Formula; Space group; Functional; Remark; Energy of mixing from CsNa5Bi2 and CsLi5Bi2 in the P3m1 structure [meV/atom]
CsNaLi4Bi2; P3m1; HSE; doubtful: the cell and its end members may not have kept one structure; -4.277